Computed values

Compound & Symmetry & Functional & Cell volume per atom [Å3/atom] \\
\hline
CrRe4Si3 & I4/mcm & DFT-PBEsol & 13.0 \\
LiO2RbZn & I-4m2 & DFT-HSE06 & 14.2 \\
S2Se2SnZn2 & P2 & SOGGA11 & 27.2 \\
Al2MoNbTi & P-1 & DFT-PBEsol & 15.8 \\